Computed values

Task: estimate the GGA-PBEsol result for RuNi3 in Pm-3m (remark: doubtful).
Answer: ⟨v_F⟩ 2.421 10⁵ m/s

Task: estimate the OFR2 result for ZnBi2 in P-3m1 (+3.6% shear strain between [1-100] and [0001]).
Answer: ⟨v_F⟩ 7.136 10⁵ m/s

Q: What does DFT-LDA give for Heusler FeCo2Ge in Fm-3m ((110) in-plane biaxial strain of -3%, no out-of-plane cell relaxation)?
A: The ⟨v_F⟩ is 1.888 10⁵ m/s, the electron spin polarization in an energy window around E_F is -69.89 % and the largest atomic spin magnetic moment is 2.549 Bohr magnetons.

Q: What does GGA-PBEsol give for ZrAuCuIn in F-43m (remark: doubtful)?
A: The ⟨v_F⟩ is 6.214 10⁵ m/s.

Task: estimate the HSE06 hybrid DFT result for cubic MgPd2Ag in Fm-3m (remark: doubtful).
Answer: ⟨v_F⟩ 11.17 10⁵ m/s

Q: What does GGA-PBEsol give for hexagonal NbS in P63/mmc (input structure: wurtzite (B4))?
A: The ⟨v_F⟩ is 3.693 10⁵ m/s and the energy relative to the NiAs-type phase is 536.8 meV/atom.

Q: What does HSE12s give for V2MoNi in P4/mmm (at 1.5 GPa) (remark: doubtful)?
A: The ⟨v_F⟩ is 3.292 10⁵ m/s.

Q: What does AM05 give for alpha-Ta2C (remark: doubtful)?
A: The ⟨v_F⟩ is 4.104 10⁵ m/s.

Q: What does BLYP give for Si2SnGe in C2/m?
A: The ⟨v_F⟩ is 8.336 10⁵ m/s.

Q: What does r2SCAN meta-GGA give for CrCoPt2 in P4/mmm (+4.5% biaxial strain in the (001) plane) (remark: doubtful)?
A: The ⟨v_F⟩ is 2.701 10⁵ m/s.

Task: estimate the r²SCAN+SOC result for rhombohedral Ga in R-3m (remark: doubtful).
Answer: ⟨v_F⟩ 13.52 10⁵ m/s

Q: What does r2SCAN meta-GGA give for tetragonal VAu in P4/mmm (+3% [001] uniaxial strain)?
A: The ⟨v_F⟩ is 3.667 10⁵ m/s and the strain-induced change in total energy is 3.203 meV/atom.